Calculated properties

SevenNet-0 (machine-learned potential) predicts that ordered Ga0.8Al0.2P0.2As0.8 (R3m) has a formation energy of -0.39 eV/atom. MACE-MPA-0 (machine-learned potential) predicts that ordered Hf0.5Zr0.25Ti0.25N (P2/m) has a formation energy of -1.77 eV/atom. PET-OMat-S (machine-learned potential) predicts that molybdenum rhenium selenide (MoReSe4) (Cm) (remark: doubtful: it includes the strain energy of another functional's geometry) has a formation energy of -0.41 eV/atom. r²SCAN predicts that cesium cobalt bromide (Cs3CoBr5) (I4/mcm) has a formation energy of -1.74 eV/atom.